Computed values

| Formula | Functional | Remark | Result |
|---|---|---|---|
| junction between InxAl1−xAs (x = 0.0625) and ZnxMg1−xSe (x = 0.9375) on a (110) GaAs substrate | HSE06 + SOC | - | E_v(In0.0625Al0.9375As) - E_v(Zn0.9375Mg0.0625Se) 0.656 eV; calculated band gap E_g of In0.0625Al0.9375As 1.90 eV; calculated band gap E_g of Zn0.9375Mg0.0625Se 2.37 eV |
| body-centered cubic V(100) deposited on cubic SrZrO3(100) | r2SCAN+rVV10 | this method failed a lab check: work of separation | work of separation (WoS) 2.69 J/m² |
| Cu(111) in contact with Ta2C(01−11) | r2SCAN+rVV10 | - | interfacial cleavage energy 3.29 J/m²; min(W_sep, 2γ_metal) 3.29 J/m²; contact angle θ 39.2 °; interfacial spacing d 2.10 angstrom |
| ZnS(110)/Hf interface | r2SCAN with HSE06 band edges | this method failed a lab check: a barrier's change between two contacts on one III–V crystal; this method failed a lab check: a barrier's change between two nitrides or other such compounds on Si or Ge | Schottky barrier Φ_n 0.854 eV; Schottky barrier Φ_p 2.50 eV |